Calculated properties

Formula & Symmetry & Case & Method & Electronic density of states near the Fermi level (within about 0.4 eV) [states/eV per atom] \\
\hline
Cu7Al6 & R-3m & - & HSE & 0.233 \\
Mg$_3$Y$_3$AuAgCu & P3 & neutral $\mathrm{Ag_{i}}$, 27-atom supercell & GGA-PBEsol & 0.716 \\